Simulation summary

## Na2CdZnP2 (Pmmn, No. 59)
a calculation of effective masses (r2SCAN on HSE06's structure, without spin-orbit coupling) results
average effective mass of holes: 0.27 m_e
conduction-band density of states effective mass: 0.14 m_e
minimum directional electron effective mass: 0.09 m_e
maximum directional electron effective mass: 0.33 m_e
CB to CB+1 separation ΔE at the CBM k-point: 0.44 eV
hole density-of-states effective mass: 0.62 m_e

## NaHg2 (P6/mmm)
DFT (r2SCAN) results
resistivity ρ at 300 K: 23 μΩ cm

## Ag2ZnSiS4 (Pc, No. 7)
r2SCAN+rVV10 results
ΔEf: -0.6 eV/atom

## Li2CuAlAs2 (P-4m2)
hybrid DFT (HSE06) results
calculated bandgap: 1.2 eV

## NbCrSi (P-62m, No. 189)
r2SCAN, from the Fermi surface results
mean plasma frequency: 1.96 eV

## BaMg2Si2 (I4/mmm, No. 139)
DFT (r2SCAN) results
crystal density: 3.37 g/cm3
E_hull (compound itself excluded from the hull): -9 meV per atom
cohesive energy per atom: 3.36 eV/atom
electronic DOS g(EF): 0.15 per eV per atom

## CaPb2AuO6 (Cmmm)
DFT (PBEsol) results
volume per atom: 15 Å³ per atom

## α-quartz GeO2
DFT (r2SCAN) results
static dielectric constant κ: 6
measured: GeO2 (phase not stated): static permittivity 7.44 (in the basal plane, 298 K, infrared)

## La2RhPtP2 (P-6m2, No. 187)
isotropic Eliashberg theory in PBEsol results
isotropic Migdal–Eliashberg critical temperature: 0.8 K

## NaCa2N (P63/mmc)
DFT (PBEsol) results
e-ph-limited resistivity at room temperature, minimised over current direction: 6.06 μΩ cm
resistivity anisotropy ρ_max/ρ_min: 25.51
resistivity due to phonon scattering at 77 K, calculated with Ziman's formula: 1.32 μΩ cm
phonon-limited temperature coefficient of resistivity α (300 K): 0.377 % per K
electron mean free time in the Drude model at room temperature: 42.9 fs
Drude plasma frequency ωp from PBEsol: 3.58 eV

## KCd4P3 (R-3m)
DFT (r2SCAN) results
effective hole mass mh* along the direction of largest mass: 1.89 m_e
splitting between the top two valence bands at the VBM: 0.00 eV
minimum interband spacing to the next-higher band over near-edge electron states: 0.75 eV
smallest energy separation to the next band among states near the valence band maximum: 0.00 eV
complexity factor Nv*K* for electrons: 1.1

## C15b Laves phase MgCu4Sn
DFT (r2SCAN) results
magnetization M: 0.0 μB/atom

## BaGa4O7 (C2/c, No. 15), gap: G0W0
the Bethe-Salpeter equation (on r2SCAN's bands, from G0W0's gap) results
calculated excitation energy of the lowest bright exciton (using the G0W0 quasiparticle gap): 4.58 eV

## LiCu2VS4 (P-42m, No. 111), temperature: 300
Boltzmann equation in PET-MAD, on a structure that the potential relaxed and DFT didn't results
mean lattice thermal conductivity κL at room temperature (BTE, machine learning potential): 6.26 W/m-K
phonon thermal conductivity in the direction of highest conductivity at room temperature from Boltzmann transport calculations with an ML potential: 8.61 W/m-K
lowest principal lattice thermal conductivity (LTC) at room temperature from a phonon BTE calculation with a machine learning potential (MLP): 1.57 W/m-K
κL anisotropy (max/min) at room temperature from the phonon BTE with an ML potential: 5.48
isotopically pure mean κL at room temperature (MLIP, BTE): 6.31 W/m-K
mean relative phonon linewidth at room temperature (BTE, machine-learning potential): 2.3 %

## BaI2·2H2O (C2/c, No. 15)
at 0 K, the Pockels tensor results
maximum rij^S: 0.00 pm/V
maximum ratio of clamped n³r to the dielectric constant in the field direction: 0.00 pm/V
n³r^S in the optimum orientation: 0.0 pm/V

## SrPdSi3 (I4mm, No. 107)
PBEsol with the coupling to phonons results
linear specific heat coefficient: 5.52 mJ/(mol K²)

## NaBeSi (P4/nmm, No. 129)
DFT (r2SCAN) results
volume per atom: 17 Å³ per atom

## half-Heusler MgPtSb, wavelength: 633, thickness: 10
PBEsol, for the best-conducting or the mean polarisation results
remark: above a zero of ε1 at 2.00 eV that is too damped to count
first plasmon energy Ep (best-conducting or mean polarisation): 14.88 eV

## CsCr2NS2 (Pmm2, No. 25)
r2SCAN+rVV10 results
electron effective mass m*: 1.30 m_e

## Nd4Ti3O12 (R-3, No. 148)
PBEsol, of the electrons alone, at long wavelengths results
real part of the refractive index: 2.456
Δn: 0.173

## ZrRhCu2 (I4/mmm, No. 139)
DFT (r2SCAN) results
ΔEf: -0.4 eV/atom

## LiZnI6Br (P1)
r2SCAN, of the electrons alone, at long wavelengths results
Δn: 0.949

## ThAs2 (P4/nmm)
r2SCAN+rVV10 results
magnetization M: 0.0 μB/atom

## Nb3AsCl6 (P-6)
r2SCAN+rVV10 results
calculated direct band gap: 0.70 eV